| Compound | Symmetry | Theory | Bulk over shear modulus | Longitudinal sound speed [km/s] | Transverse sound speed [km/s] | Mean sound speed [km/s] | Debye temperature [K] | Minimum lattice thermal conductivity [W/(m K)] |
|---|---|---|---|---|---|---|---|---|
| Ca2WO5 | P21/c | r2SCAN | 1.97 | 6.10 | 3.36 | 3.74 | 476 | 1.3 |